Calculated properties

crystal	symmetry	system	theory	remark	result	experiment
InCuHfSeS$_{2}$	P2$_{1}$/m	-	HSE06	doubtful: it includes the strain energy of another functional's geometry	enthalpy of mixing ΔH$_{mix}$ from the P21/m end members InCuHfSe$_{3}$ and InCuHfS$_{3}$ 12.73 meV/atom	-
aluminium monosulfide	C2/m	-	r²SCAN+D3(BJ)	-	volume 21.7 Å³ per atom	-
In$_{2}$Po$_{5}$	-	sheet	HISS	-	VBM depth below vacuum 5.13 eV	-
Nb$_{8}$Fe	Fmmm	(001) facet, 13.6 Å thin film	PBEsol	-	DOS near E$_{F}$ (about ±0.2 eV) 1.111 states/eV per atom	-
RhAl$_{4}$Ge	I4$_{1}$/amd	(110) facet, 4.2 Å thin film	PBEsol	-	vacuum work function 4.62 eV	-
Ti$_{4}$CrN$_{5}$	R-3m	-	HSE06	-	formation energy per atom -1.61 eV/atom	-
Ta$_{8}$Ir	I4/mmm	neutral Ta vacancy defect (8-fold site), 27-atom cell, Ta-rich growth conditions	PBEsol	-	formation energy E$_{f}$ 3.13 eV	-
ordered Si$_{0.5}$Sn$_{0.5}$	C2	(100) facet, 8.5-Å-thick slab passivated with hydrogen	PBEsol	-	VBM depth below vacuum 4.94 eV	-
TaNbVN$_{3}$	P3m1	substitutional C impurity at the N site (next to 3 Nb and 3 Ta), 16.7% C-doped	HSE06	-	DOS near E$_{F}$ (about ±0.4 eV) 0.202 states/eV per atom	-
MnP-type RhSb	-	(001) facet, 15.8 Å thin film	HSEsol	doubtful: it includes the strain energy of another functional's geometry	surface energy per unit area 1.25 J/m2	-
ordered W$_{0.75}$Mo$_{0.25}$C	P-6m2	(11-20) facet, 5.8 Å thin film	HSE06	-	vacuum work function 4.60 eV	-
Ac$_{4}$Cu$_{4}$O$_{4}$SeS$_{3}$	I4mm	-	r2SCAN	-	volume 18.5 Å³ per atom	-
SrPd$_{2}$Al	Pmmn	-	PBEsol	-	volume 21.5 Å³ per atom	-
Ta2W3MoN6	P3m1	-	r²SCAN+SOC	-	DOS near E$_{F}$ (about ±0.4 eV) 0.582 states/eV per atom	-
Ba2TeH2	I4/mmm	(101) surface, 12.4 Å film	LDA	-	electron affinity χ 1.39 eV	-
stannous sulfide	I4/m	(100) facet, 11.1 Å thin film	HISS	-	calculated minimum vertical band gap 2.372 eV	bulk SnS (orthorhombic, Pnma): smallest direct gap = 1.3 eV (approximate)
V3Al	Pm-3n	In substituting for Al, 25% In	PBEsol	-	DOS near E$_{F}$ (about ±0.4 eV) 1.357 states/eV per atom	-
MgHfZn11	P-1	Cd substituting for Zn (site 5 of 7), 1 in 22	MS-PBEl	-	DOS near E$_{F}$ (about ±0.4 eV) 0.231 states/eV per atom	-
K3TaNb2O9	Pm	neutral O vacancy (site 7 of 9), 30-atom cell, from the pure elements	r2SCAN	-	formation energy E$_{f}$ 5.69 eV	-
B1 yttrium monosulphide	-	substitutional Se impurity at the S site, 25% Se-doped	SCAN	-	DOS near E$_{F}$ (about ±0.4 eV) 0.435 states/eV per atom	-
ordered Sr$_{1.5}$Ca$_{0.5}$Pd$_{2}$CuGe$_{3}$	Cm	-	r2SCAN	-	theoretical density 6.519 g cm⁻³; average nearest-neighbor distance 2.641 angstrom; length of lattice vector a 8.910 angstrom; lattice parameter b 8.661 angstrom; c lattice constant 8.811 angstrom; lattice angle β of the conventional cell 104.6 degrees	-
Zr2Br5Cl	Amm2	Ti substituting for Zr, 1 in 8	r²SCAN+rVV10	-	net μ$_{spin}$ per cell 2 μB; largest atomic spin magnetic moment 1.290 μB	-
Fe$_{2}$Pd$_{3}$Ni	-	(100) film, film thickness ca. 12 Å, Miller indices {112} in the underlying tetragonal lattice, Ru substitution at the outermost Fe positions	HSE06	-	vacuum work function 4.23 eV	-
CrFePd$_{2}$Pt$_{4}$	P4/mmm	-	PBEsol+DMFT	-	largest long-lived d-shell local moment in the paramagnetic state 3.745 μB; largest instantaneous d-shell magnetic moment 3.941 μB	-
alpha-cristobalite SiO2	P41212	(001) surface, 8.8 Å film	PBEsol	-	electron affinity χ 4.45 eV	SiO2 (phase not stated): electron affinity = 0.9 eV
SrRhGe2Si	I4mm	neutral Rh vacancy, 45-atom cell	r²SCAN+SOC	-	DOS near E$_{F}$ (about ±0.4 eV) 0.342 states/eV per atom	-
Zr$_{4}$SiC$_{2}$P	P-6m2	(11-20) facet, 8.4 Å thin film	PBEsol	-	vacuum work function 3.15 eV	-
MoIr$_{2}$Co	I4/mmm	(100) facet, 7.6 Å thin film	HSE06	-	calculated band gap 0.00 eV	-
TaNbVW	-	(110) film, about 11 Å thick, with Mo for the outermost Nb	PBEsol	-	DOS near E$_{F}$ (about ±0.2 eV) 1.095 states/eV per atom	-
Y2RuCo	-	(110) film, about 7 Å thick	PBEsol	-	length of lattice vector a 4.703 angstrom; lattice parameter b 6.651 angstrom; average nearest-neighbor distance 2.800 angstrom; thickness excluding van der Waals radii 4.815 angstrom	-
TiNiAs	Pnma	(100) facet, 12.3 Å thin film	SevenNet-l3i5 (machine-learned potential)	-	surface energy per unit area 1.50 J/m2	-
Sc$_{2}$ZnVO$_{6}$	P1	neutral O vacancy defect (site 5 of 6), 30-atom host supercell, chemical potentials taken from the elemental phases	PBEsol	-	formation energy E$_{f}$ 5.24 eV	-